Q: What does TASK give for InGeS in P3m1?
A: The calculated difference between the minimum direct gap and the fundamental gap with the TASK functional is 0.09 eV.